HSE06 ΔSCF on r2SCAN+rVV10 geometries run on unpassivated silicon (100) in the p(2×2) tilted-dimer structure, surface Si atom (bonded to 3 Si, and to O of the adsorbate; 0.5 Å below the adsorbate-free surface's top heavy atom; one of 2 alike) beside intact adsorbed Ti(OMe)4, adsorbate coverage of 0.85 per nm² (remark: its lab check passed, but had no case like this) finished: core-level Si 2p3/2 binding energy (from the vacuum level of the adsorbate-free surface, calibrated to one measured line) = 105.13 eV, core-level Si 2p3/2 binding-energy shift (relative to the substrate's own line) = 0.84 eV
PBEsol ΔSCF on r2SCAN+rVV10 geometries run on clean (010) face of orthorhombic NiSi (Pnma, shortest axis b), surface Si atom (bonded to 4 Ni and Si, and to C of the adsorbate; 0.1 Å above the adsorbate-free surface's top heavy atom) beside reacted acetic acid (split into C2H3O (on Ni and Si) and OH (on Si)), adsorbate coverage of 0.89 per nm² (remark: its lab check passed, but had no case like this; the thin slab distorts; the surface is metastable, as it has a lower form; other products may be lower) finished: core-level Si 2p3/2 binding energy (from the Fermi level, calibrated to one measured line) = 99.19 eV, core-level Si 2p3/2 binding-energy shift (relative to the substrate's own line) = -0.58 eV
PBEsol ΔSCF on r2SCAN+rVV10 geometries run on amorphous SiO2 with 4.1 OH per nm², surface Si atom (bonded to 3 O, and to O of the adsorbate; 3.5 Å below the adsorbate-free surface's top heavy atom) beside reacted HCHO (inserted into a surface Si-O bond), coverage 0.69 per nm² (remark: its lab check passed, but had no case like this; one small patch, and a learned potential made the glass; the surface is metastable, as it has a lower form; other products may be lower) finished: core-level Si 2p3/2 binding energy (from the vacuum level of the adsorbate-free surface, calibrated to one measured line) = 108.57 eV, core-level Si 2p3/2 binding-energy shift (relative to the substrate's own line) = -0.01 eV
HSE06 ΔSCF on r2SCAN+rVV10 geometries run on amorphous Si3N4 with 4.3 NH2 and 4.3 NH per nm², surface Si atom (bonded to 4 N, and to O of the adsorbate; 1.7 Å below the adsorbate-free surface's top heavy atom) beside intact adsorbed O3, coverage 0.86 per nm² (remark: its lab check passed, but had no case like this; one small patch, and a learned potential made the glass; the surface is metastable, as it has a lower form; at best metastable, as a reacted form is lower) finished: core-level Si 2p3/2 binding energy (from the vacuum level of the adsorbate-free surface, calibrated to one measured line) = 105.69 eV, core-level Si 2p3/2 binding-energy shift (relative to the substrate's own line) = 0.42 eV
RPBE ΔSCF on r2SCAN+rVV10 geometries run on adsorbate-free (111) surface of CoSi₂ with Si/Co/Si as its top three atomic layers, Si atom (in C6H18N3Si; bonded to 3 N, and to Co of the surface) of reacted SiH(NMe2)3 (split into C6H18N3Si (on Co and Si) and H (on Co)), adsorbate coverage of 0.91 per nm² (remark: its lab check passed, but had no case like this; other products may be lower) finished: core-level Si 2p3/2 binding energy (from the Fermi level, calibrated to one measured line) = 101.32 eV, core-level Si 2p3/2 binding-energy shift (relative to the substrate's own line) = 1.83 eV
r2SCAN ΔSCF on r2SCAN+rVV10 geometries run on amorphous Al2O3 with 7.2 OH per nm², Si atom (bonded to 2 Cl, and to O of the surface) of intact adsorbed SiCl2, coverage 0.90 per nm² (remark: its lab check passed, but had no case like this; one small patch, and a learned potential made the glass; the surface is metastable, as it has a lower form; at best metastable, as a reacted form is lower; a bond of the surface opens) finished: core-level Si 2p3/2 binding energy (from the vacuum level of the adsorbate-free surface, calibrated to one measured line) = 106.62 eV
r2SCAN ΔSCF on r2SCAN+rVV10 geometries run on amorphous InGaZnO4 with 6.9 OH per nm², Si atom (in H8NSi3; bonded to 2 H and N, and to O of the surface) of reacted trisilylamine (split into H8NSi3 (on O) and H (on Ga)), coverage 0.86 per nm² (remark: its lab check passed, but had no case like this; one small patch, and a learned potential made the glass; the surface is metastable, as it has a lower form; other products may be lower) finished: core-level Si 2p3/2 binding energy (from the vacuum level of the adsorbate-free surface, calibrated to one measured line) = 106.22 eV